| crystal | space group | case | theory | remark | result |
|---|---|---|---|---|---|
| NiAs-type AlAs | P63/mmc | +2.4% biaxial strain in the (0001) plane | DFT-r2SCAN | - | lowest optical phonon frequency at Γ (imaginary shown as negative) 143.9 cm⁻¹ |
| Al6Co4NbTa | I4/mmm | +0.5% biaxial strain in the (100) plane | PET-OMAD-S (machine-learned potential) | without LO-TO splitting | highest phonon wavenumber at q = 0 (without LO–TO splitting) 385 cm⁻¹ |
| Al6Cu2RhPt3 | I4mm | -2% biaxial strain in the (001) plane | DFT-HSE06 | - | computed electronic band gap 0.00 eV |
| GaCo2Sc3 | P4/mmm | - | DFT-r2SCAN | - | volume 16.8 Å^3/atom |